Calculated properties

[r2SCAN with independent particles and HSE06's gap, where absorption reaches 1 per μm] Hg3Ge3Si5O17 [P1] (remark: by direct transitions alone, 0.10 eV above the indirect gap): optical absorption edge taken at α = 1 μm⁻¹ = 3.21 eV